First-principles data

| Compound | System | Method | Remark | Result |
|---|---|---|---|---|
| a-In–Ga–Zn–O with cation ratio In:Ga:Zn = 2:1:2 | O atom (bonded to 1 In and 3 Zn at 1.89 to 2.18 Å), defect-free, melt-quenched sample 7 | r²SCAN with semicore states | such values missed their lab check; a learned potential made the glass; the sign means little, as η is near 1 | ¹⁷O C_Q -1.71 MHz |
| a-GaZnO (Ga:Zn = 1:5) | O atom (neighbours Ga at 1.97 Å (which has 4 O), Zn at 1.98 Å (3 O), Zn at 1.99 Å (4 O), Zn at 2.09 Å (3 O); 2.62 Å from the defect) at an O vacancy holding one H (charge +1; as H on metal; the missing O was bonded to 1 Ga and 3 Zn; nearest metals Ga at 1.8 Å, Zn at 2.0 Å, Zn at 2.5 Å, Zn at 2.7 Å and Ga at 3.2 Å) | r²SCAN | such values missed their lab check; a learned potential made the glass | ¹⁷O C_Q 3.36 MHz; electric field gradient asymmetry parameter 0.50 |